Computed values

| crystal | system | theory | remark | equilibrium Ge-H bond length, charge state 0 [angstrom] | harmonic Ge-H stretch wavenumber, charge state 0 [cm^-1] | anharmonic Ge–H stretching frequency, charge state 0 [cm^-1] | harmonic ν(Ge-D) at q = 0 [cm^-1] | anharmonic fundamental Ge–²H stretch wavenumber, charge state 0 [cm^-1] |
|---|---|---|---|---|---|---|---|---|
| Ge_db + H (site back-bonded to three Ge) near the interface of a GeO$_{2}$ film on a Ge(001) substrate | Ge side of interface 2, d = 1.4 Å | DFT (r2SCAN) | one site in one model; this method missed its lab check | 1.511 | 2211 | 2148 | 1575 | 1542 |
| Ge_db + H (site back-bonded to three Ge) near the interface of a SiO$_{2}$ film on a Ge(001) substrate | Ge side of interface 2, d = 1.0 Å | DFT (r2SCAN) | one site in one model; this method missed its lab check | 1.520 | 2157 | 2091 | 1536 | 1503 |